First-principles data

tetragonal (P42/nmc) ZrO2 with Yb on 6.25% of the cation sites and compensating vacancies on 1.56% of the O sites, stress-free, one quasi-random Zr30Yb2O63 cell by r2SCAN+rVV10 (remark: not checked against measurements) -> isotropic aggregate bulk modulus, (KV + KR)/2 195 GPa, polycrystalline shear modulus in the Hill approximation 79 GPa